Computed values

Crystal & Symmetry & Case & Theory & Work function [eV] & experiment \\
\hline
Sc5HfN6 & C2/m & (10-1) facet & r2SCAN meta-GGA & 2.4 & - \\
α-strontium & - & (111) facet & vdW-DF3-opt2 & 2.8 & Sr (fcc, Fm-3m): work function 2.59 eV \\
Hf3GaN & Cmcm & (011) facet & r2SCAN meta-GGA & 3.7 & - \\
Nb6IrAu & Pm-3 & (312) facet & r2SCAN meta-GGA & 3.9 & - \\
Y3PtAg2 & P-3m1 & (11-20) facet & r2SCAN meta-GGA & 3.3 & - \\
Zr4PdSi & P4/mcc & (112) facet & r2SCAN meta-GGA & 3.7 & - \\
Er2Co2Sn & Cmmm & (061) facet & r2SCAN meta-GGA & 3.6 & - \\
Y11Pd4Cd9 & Cmmm & (110) facet & r2SCAN meta-GGA & 3.3 & - \\
Ru4Ir3 & R-3m & (01-12) facet & r2SCAN meta-GGA & 5.1 & - \\
La16RhSi11 & P-4 & (110) facet & r2SCAN meta-GGA & 3.1 & - \\
SrPt4Si4 & I422 & (310) surface & r2SCAN meta-GGA & 4.0 & - \\
AgMo6Se8 & R-3 & (10-11) surface & r2SCAN meta-GGA & 5.2 & - \\